DFT results

At the rev-vdW-DF2 level, BiTl3O3 (R3m) shows a calculated density of 9.86 g/cm³.